## bare buckled-dimer Si(100)-p(2×2) + F (6.8 nm⁻²), recoil ejection of F from the surface, PKA: outermost F with 1 F–Si bond to the surface, direction: outward normal, cell: 1.18 nm², temperature: 0 K
r2SCAN+rVV10 on r2SCAN geometries results
remark: the same calculation in r2SCAN missed its lab check on differences between elements' cohesive energies
frozen-atom removal energy (to take neutral F far away with every atom frozen): 5.76 eV

## α-quartz SiO2(0001) with 9.7 geminal silanols per nm², then modified (OH replaced by F: 6.3 per nm²), recoil ejection of SiF2 from the surface, entire SiF2 fragment knocked perpendicularly away from the surface, initially held by 2 Si–O bonds with its Si atom 1.28 Å lower than the highest atom, lateral cell area 1.44 nm², 0 K
r2SCAN+rVV10 on r2SCAN geometries results
remark: not checked against measurements
frozen-atom removal energy (to take neutral SiF2 far away with every atom frozen): 10.75 eV

## dimerized Si0.5Ge0.5(100) (2×1) with one Cl adsorbed on every dimer atom, recoil ejection of GeCl from the surface, kick 25° from the outward normal at a random open azimuth to the group GeCl as a whole, which has 2 Ge-Ge and 1 Ge-Si bonds to the surface and whose Ge lies 2.05 Å below the highest atom, 1.22 nm² cell at 0 K
r2SCAN+rVV10 on r2SCAN geometries results
remark: not checked against measurements
frozen-atom removal energy (to take neutral GeCl far away with every atom frozen): 5.34 eV